When the (110) surface of CsCl-type CaPd (Pm-3m) (7.4 Å film) is calculated with r2SCAN+D3(BJ)-ATM (remark: doubtful), the density of states within about 0.2 eV of the Fermi level is 0.342 states/eV per atom.
When MgGa2Te4 (C2) is calculated with DFT (PBEsol), the mean electron mass is 0.33 electron masses.
We ran DFT (PBEsol) on a neutral Ni vacancy (site 3 of 4) in LaY3Ni8 (Cm) (36-atom cell, from the pure elements) and found that its defect formation energy is 2.00 eV.
We ran HSE06 hybrid DFT on Mg4WTe3O16 (C2) and found that its mean distance from W to its 6 nearest neighbours is 1.942 Å and its mean distance from Te to its 6 nearest neighbours is 1.931 Å.
When Mg2Pt2ZnIn intermetallic (P-4m2) is calculated with HSE06 hybrid DFT, the calculated band gap is 0.00 eV.
When the (1 1 1) surface plane of iridium aluminum boride Ir6Al2B (Fm-3m) (thickness t = 13.6 Å) is calculated with r2SCAN+rVV10, the density of states within about 0.2 eV of the Fermi level is 0.597 states/eV per atom.
We ran r2SCAN meta-GGA on Zr substituting for W in WO3 (P-421m) (1 in 8) and found that its calculated widest gap near the Fermi level is 2.057 eV and its calculated gap between filled and empty levels is 0.000 eV. Experiment gives WO3 (P21/c) a band gap of 2.7 eV (n-type).
When a neutral Y-on-Ag antisite in YPdAuAg (I-4m2) (32-atom cell, from the pure elements) is calculated with DFT (PBEsol), the defect formation energy is 0.79 eV.